Simulation summary

crystal	symmetry	functional	calculated band gap [eV]
Cd3ZnS4	Pmm2	DFT (LDA)	1.02